Simulation summary

We ran ωB97M-V/SMD//B3LYP-D4 on the second transition state in the aqueous cleavage of the Si-O bond of Si(CH3)(OH)2-OH (a cluster model of a low-k organosilicate) by F⁻ (3 further explicit waters, etchant at 1 mol/L, associative path; at this point: Si-O breaks and H transfer) and found that its WBI of the Si–O bond to the leaving group is 0.18, its IAO atomic charge at the Si centre is 1.85 e and its intrinsic atomic orbital (IAO) charge of the departing oxygen is -0.92 e. When an O atom (bonded to 2 Ga and 1 Zn; 2.96 Å from the defect) at an O vacancy holding one H (charge +1; as H on metal; the missing O was bonded to 1 In, 2 Ga and 1 Zn; nearest metals Ga at 1.8 Å, Zn at 2.1 Å, In at 2.3 Å, Ga at 2.3 Å and Ga at 3.4 Å) in InGaZnO4 (amorphous) is calculated with r2SCAN (remark: such values missed their lab check; a learned potential made the glass), the oxygen-17 quadrupolar coupling C_Q is 6.02 MHz and the η (EFG) is 0.69. We ran harmonic transition-state theory on rev-vdW-DF2 on *RuO(OH) → *RuO + *OH on the Al-terminated (100) facet of RuAl (remark: this method missed its lab check on barriers) and found that its log10 of the forward rate constant in s⁻¹ at 200 °C is 6.8, its log10 of the forward rate constant in s⁻¹ at 300 °C is 7.8, its log10 of the forward rate constant in s⁻¹ at 400 °C is 8.5 and its 300 °C reverse rate constant per site at unit coverages, log10(k/s⁻¹) is 8.3. We ran r²SCAN+rVV10 on layered hexagonal (held flat) AlN with Lu on 8.33% of the cation sites (clamped to the wurtzite phase's (0001) plane at -1% biaxial strain, one quasi-random Al44Lu4N48 cell) (remark: not checked against measurements) and found that its a lattice parameter is 3.125 angstrom and its lattice parameter c is 4.535 angstrom.